First-principles data

[one-shot HSE06 on r2SCAN+rVV10 orbitals and geometries] a free-standing (001) film of 2 cation layers cut from monoclinic (P21/c) ZrO2, with 2 H2O taken up on each face per 27 Å² cell (remark: this method missed its lab check; sensitive to the arrangement of H; the k-mesh can miss a band edge): E_vac − E_VBM(bulk) averaged over both surfaces = 7.12 eV
[one-shot HSE06 on r2SCAN+rVV10 orbitals and geometries] free-standing (110) slab of polar orthorhombic (Pca21) HfO2 with 8 cation layers, polar axis ∥ c, surface O-to-F exchange (2 F per O) at a coverage of 1 exchanged O per 36 Å² on each face (remark: this method missed its lab check; the k-mesh can miss a band edge): E_vac − E_VBM(bulk) averaged over both surfaces = 9.15 eV